Calculated properties

## reaction Hf(N(CH3)2)3(Cp)* → Hf(cyclo[CCHCHCHCH])(N(CH3)2)3* + H* on Hf/N-terminated HfN(100)
RPBE//rev-vdW-DF2 results
remark: the reactant is unbound in this method, so this means little
activation barrier from the adsorbed reactant: 0.61 eV

## α-beryllium monoxide, H_i center, M_tot = 0 μ_B at q = +1, M_tot = 1 μ_B at q = 0, metastable state at q = 0
r²SCAN + one-dimensional multiphonon theory with HSE06 coupling results
remark: one charge is never the lowest (negative U); other routes probably dominate; such values missed their lab check badly, and real capture can be far faster
direct multiphonon capture cross-section at 300 K (hole capture at charge 0): 4.4e-24 cm²

## Si(100)-(2×1), with one OH and one H on each dimer, and every OH on the same side of the row, band of the Si-O stretch of OH bonded to Si (3 modes per cell) at the reacting site before the step O-H* + HfCl4 → O-HfCl3* + HCl, 1.2 nm² cell
GGA-PBEsol results
remark: not checked against measurements; rough, from few k-points
infrared intensity (per cell, summed over both in-plane directions): 250 km/mol

## formation of Ru(CH2CHCHCH2)(CO)2* and CO* from Ru(CH2CHCHCH2)(CO)3* on ruthenium (0001) precovered with NH at an areal density of 7.5 × 10¹⁴ cm⁻², 1.59 nm² of surface per periodic cell
RPBE//rev-vdW-DF2 results
remark: a ligand is bound by another atom than usual; the layer has a lower arrangement that the search missed; the reactant is unbound in this method, so this means little
activation barrier from the adsorbed reactant: 0.08 eV

## Sr and Ge co-doped wurtzite AlN (25% and 25% of cation sites, respectively), fully relaxed, single Al24Sr12Ge12N48 SQS
r²SCAN+rVV10 results
remark: not checked against measurements
lattice constant a: 3.341 Å
lattice constant c: 5.255 Å

## hafnium diboride (space group P6/mmm), Ti_Hf center
RPBE on r²SCAN geometries results
remark: not checked against measurements; may not be converged with the cell's size
solution energy (against bulk Ti and bulk Hf): 0.08 eV

## N2 adsorbed on Mo(321) with a precoverage of 12.6 NH nm⁻², 1.11 nm² of surface per periodic cell
rev-vdW-DF2 results
shortest bond from adsorbate N to surface Mo: 2.06 Å
N-N bond length within the adsorbate: 1.13 Å

## α-quartz SiO2 (space group P3221), B on Si's site next to interstitial Li, charge +1, spin 1/2, about C1 symmetry, nucleus: O with 2 Si at 1.60 to 1.63 Å, 2.51 Å from the atom with the most spin
HSE06 hybrid DFT results
isotropic ¹⁷O hyperfine coupling a: -4.46 MHz
axial ¹⁷O hyperfine coupling b (A∥ = a + 2b): -13.0 MHz
quadrupole coupling eQVzz/h of ¹⁷O: -5.19 MHz
field-gradient asymmetry η: 0.45
net spin on the atom (in its Voronoi cell): 0.068 electrons
net s spin on the atom (in its PAW sphere): 0.001 electrons

## reaction Ru(cyclo[CH2CHCHCHCHCH])* → Ru* + cyclo[CH2CHCHCHCHCH]* on Ru/Si-terminated CsCl-type RuSi(110) precovered with 14.4 Si per nm², 0.97 nm² of surface per periodic cell
r²SCAN+rVV10//rev-vdW-DF2 results
remark: this method puts whole depositions too far uphill
reaction energy (each species adsorbed separately): 0.04 eV

## vertically stacked bilayer of SnSSe over ZrS2 (SnSSe ordered Se-Sn-S from below) at the midway point between AbC AcB and AbC BaC stacking, bottom-up stacking notation, uppercase anions, strained into a commensurate 1×1 cell
HSE06-D3(BJ) on r²SCAN+rVV10 geometries results
remark: not checked against measurements
electrostatic potential step (vacuum above minus below): -290.3 mV

## β-Si3N4(0001) with 6.0 NH2 and 6.0 NH per nm², C atom (in a molecule with no bond to the surface; bonded to N and 3 C; one of 2 alike) of intact adsorbed Mo(NtBu)2(NMe2)2, coverage 0.67 per nm²
PBEsol ΔSCF on r²SCAN+rVV10 geometries results
remark: not checked against measurements
core-level C 1s binding-energy shift (relative to C bonded to N and 3 C in gaseous Mo(NtBu)2(NMe2)2): -0.40 eV

## c-boron nitride, Mn_B center, M_tot = 4 μ_B at q = 0, M_tot = 5 μ_B at q = -1
r²SCAN + one-dimensional multiphonon theory with HSE06 coupling results
remark: from an extrapolated curve; other routes probably dominate; such values missed their lab check badly, and real capture can be far faster
direct multiphonon capture cross-section at 300 K (hole capture at charge -1): 5.2e-22 cm²